Computed values

HSE06 run on Ba2FeGe2O7 (101) surface (P-42_1m, tetragonal), terminated by O over Ba, 2 O, Ge and FeO, from the bulk band edges finished: ionization potential (IP) = 3.96 eV
HSE06 run on tetragonal lead titanium oxide (100) surface, terminated by PbO over TiO2, from the bulk band edges finished: ionization potential (IP) = 4.97 eV; vs observed: PbTiO3 (P4mm): ionisation energy = 6.9 eV (valence band maximum relative to vacuum)
HSE06 run on MgZnO2 (Pmc21), (100) surface, ending in MgO over ZnO, from the bulk band edges finished: ionization potential (IP) = 6.27 eV
r2SCAN run on SrBiTaO6 (10-10) surface (P-31c, trigonal), terminated by Bi (out of BiTa) over half a plane of O, half a plane of O, Ta (out of BiTa) and Sr2O4, from the bulk band edges finished: ionization potential (IP) = 6.39 eV